Task: estimate the r2SCAN with HSE06 band edges result for the lanthanum monosilicide/silicon(100) interface, with As segregation (remark: this method failed its lab check).
Answer: E_c − E_F at the interface 0.29 eV and E_F − E_v at the interface 0.83 eV

Task: estimate the r2SCAN+rVV10 result for a copper(111) coating on B-ended magnesium diboride (0001) (aluminium diboride type).
Answer: work of separation W_sep 3.99 J/m^2, work of adhesion (capped at twice the metal surface energy) 3.71 J/m^2, wetting angle θ 0 deg and vertical distance across the interface 1.80 Å

Q: What does r2SCAN+rVV10 with HSE06 band edges give for I41/amd yttrium disilicide (001)/P4/nmm tin monoxide (001) (remark: this method failed a lab check: a barrier's change between two metals on one substrate)?
A: The E_c − E_F at the interface is -0.03 eV and the E_F − E_v at the interface is 0.27 eV.

Q: What does r2SCAN+rVV10 with HSE06 band edges give for 1L titanium trisulfide contacted by titanium disulfide (remark: this method failed a lab check: a barrier's change between two contacts, against spectra)?
A: The E_c − E_F at the interface is 0.888 eV and the E_F − E_v at the interface is 0.227 eV.

Task: estimate the r2SCAN+rVV10 with HSE06 band edges result for a CuPd(110) coating on lithium oxide (111) (antifluorite type).
Answer: E_c − E_F at the interface 4.74 eV

Q: What does DFT-r2SCAN give for crystalline CrPd deposited on alumina, with 7 O/nm² at the interface (remark: a learned potential made the glass; this method failed its lab check)?
A: The effective work function (EWF) is 5.620 eV.

Task: estimate the DFT-r2SCAN result for interstitial Cl at the Ti5Si3(0001)/Si0.5Ge0.5(111) interface (1.88×10¹⁴ cm⁻²) (remark: the contact is strongly strained; a lone dopant may differ; an idealized interface; this method failed its lab check).
Answer: impurity transfer energy from bulk Si0.5Ge0.5 to bulk Ti5Si3 -4.16 eV

Task: estimate the r2SCAN+rVV10 result for P-3m1 hafnium ditelluride (0001)/I-42d zinc tin arsenide (110) (remark: this method failed a lab check: work of separation).
Answer: work of separation W_sep 0.23 J/m^2

Q: What does r2SCAN+rVV10 give for Fm-3m calcium fluoride (110)/Fm-3m aluminum(110) (remark: an idealized interface; this method failed its lab check)?
A: The inverse interfacial capacitance density including ionic relaxation is -3.6 m²/F and the ΔEOT (relaxed ions) is -1.3 Å.

Task: estimate the DFT-HSE06 result for I-42d CdSnAs2(100) on P-4m2 InGaSb2(001) [zincblende (100)], fit 3 (remark: not checked against measurements).
Answer: valence band lineup (CdSnAs2 measured from InGaSb2) -0.47 eV and conduction band lineup (CdSnAs2 measured from InGaSb2) -0.40 eV

Q: What does DFT-r2SCAN give for W3Bi deposited on hafnium oxide (remark: a learned potential made the glass; this method failed a lab check: effective work function on HfO₂)?
A: The effective work function (EWF) is 4.206 eV.

Task: estimate the r2SCAN+rVV10 result for monolayer SnS2 on ZrN(100) (remark: the sheet didn't stay whole).
Answer: work of separation without relaxation 2.544 J/m^2, out-of-plane spacing between the 2D layer and the electrode 2.58 Å, contact work function 2.162 eV and change in vacuum level upon adsorption of the 2D material 2.904 eV

Q: What does r2SCAN with HSE06 band edges give for AlZr deposited on alumina (remark: a learned potential made the glass; doubtful)?
A: The E_F − E_v at the interface is 4.637 eV.

Task: estimate the r2SCAN+rVV10 result for P-4m2 Si3Ge(112) [diamond structure (110)]/Pnma yttrium scandate (100).
Answer: work of separation W_sep 1.88 J/m^2, d_min (film–substrate) 1.72 Å and interfacial dipole 1.79 eV

Q: What does r2SCAN+rVV10 give for Fm-3m yttrium antimonide (100)/P63/mmc SrAgP(10-14) (remark: this method failed a lab check: work of separation)?
A: The work of separation W_sep is 0.99 J/m^2.

Q: What does r2SCAN with HSE06 band edges give for the Er3Si5/silicon(110) interface (remark: 4f levels left out)?
A: The E_c − E_F at the interface is 0.66 eV and the E_F − E_v at the interface is 0.46 eV.

Q: What does r2SCAN+rVV10 give for Pnma IrGe(011)/Pbcn rhodium(III) oxide (010) (remark: this method failed a lab check: work of separation)?
A: The work of separation W_sep is 2.70 J/m^2.

Task: estimate the r2SCAN+rVV10 result for P-3m1 magnesium hydroxide (0001)/P63/mmc cobalt(0001) (remark: an idealized interface; this method failed its lab check).
Answer: inverse interfacial capacitance density including ionic relaxation -0.7 m²/F and ΔEOT (relaxed ions) -0.2 Å

Task: estimate the HSE06+SOC result for an Al0.9375Ga0.0625P0.0625Sb0.9375/MgS0.4375Se0.0625Te0.5 heterostructure, (110) orientation, at the in-plane lattice constant of AlSb.
Answer: valence band lineup (Al0.9375Ga0.0625P0.0625Sb0.9375 measured from MgS0.4375Se0.0625Te0.5) 1.440 eV, theoretical E_g(Al0.9375Ga0.0625P0.0625Sb0.9375) 1.458 eV and theoretical E_g(MgS0.4375Se0.0625Te0.5) 2.649 eV

Q: What does r2SCAN with HSE06 band edges give for Ta on H-terminated diamond(001) (remark: this method failed its lab check)?
A: The E_c − E_F at the interface is 4.64 eV and the E_F − E_v at the interface is 0.65 eV.

Task: estimate the r2SCAN+rVV10 with HSE06 band edges result for CuAu(101) on Ta3N5(011) (pseudobrookite structure).
Answer: E_c − E_F at the interface 0.14 eV

Task: estimate the r2SCAN+rVV10 with dielectric-dependent hybrid r2SCAN band edges result for F-43m GaAs(110) on P-4m2 InGaP2(100) [zincblende (110)], fit 3 (remark: this method missed its lab check).
Answer: valence band lineup (GaAs measured from InGaP2) 0.35 eV and conduction band lineup (GaAs measured from InGaP2) -0.20 eV
In experiments on the interface of Ga0.5In0.5P with GaAs, the conduction band offset is 221 meV, or 0.221 eV (Ga0.5In0.5P's edge is the higher, film, lattice-matched, from well depth fitted to low-temperature absorption spectrum, infrared intersubband absorption). In experiments on the interface of GaAs with Ga0.5In0.5P, the valence band offset is 0.3 eV (GaAs's edge is the higher).

Q: What does r2SCAN with HSE06 band edges give for ZrZn on 4H-SiC(0001) (remark: this method failed its lab check)?
A: The E_c − E_F at the interface is 1.27 eV and the E_F − E_v at the interface is 1.86 eV.

Q: What does r2SCAN+rVV10 give for Pb(001) on SrO-ended SrTiO3(001) (cubic perovskite structure)?
A: The vertical distance across the interface is 2.85 Å.

Task: estimate the r2SCAN+rVV10 with HSE06 band edges result for P42/mnm SnO2(100) on Cmc21 BaMgF4(010).
Answer: valence band lineup (SnO2 measured from BaMgF4) 1.92 eV and conduction band lineup (SnO2 measured from BaMgF4) -4.70 eV

Task: estimate the r2SCAN+rVV10 result for I4/mmm Sr4P2O(001)/Pmn21 silver thiophosphate (100).
Answer: work of separation W_sep 0.97 J/m^2, d_min (film–substrate) 2.36 Å and interfacial dipole -0.61 eV

Q: What does r2SCAN with HSE06 band edges give for Ir3Pb deposited on hafnium silicate (remark: a learned potential made the glass; doubtful)?
A: The E_F − E_v at the interface is 4.352 eV.

Task: estimate the DFT-r2SCAN result for the vanadium diantimonide/germanium(100) interface.
Answer: specific interface energy γ_i 0.71 J/m^2

Q: What does r2SCAN+rVV10 give for F-43m zinc telluride (110) on top of F-43m aluminum antimonide (110) (remark: this method missed its lab check)?
A: The conduction band lineup (ZnTe measured from AlSb) is -0.02 eV.

Q: What does DFT-r2SCAN give for the TiZn2/InGaP2(001) interface?
A: The specific interface energy γ_i is 0.15 J/m^2.

Q: What does r2SCAN+rVV10 with HSE06 band edges give for Cmcm CrB(010) on Cmcm Sr3Sn2O7(100) (remark: this method failed a lab check: a barrier's change between two metals on one substrate)?
A: The E_c − E_F at the interface is 0.29 eV and the E_F − E_v at the interface is 3.84 eV.

Q: What does r2SCAN+rVV10 give for P4/nmm LaOF(100) on Pbam Ca2SnO4(010)?
A: The work of separation W_sep is 1.94 J/m^2, the d_min (film–substrate) is 1.99 Å and the interfacial dipole is -1.51 eV.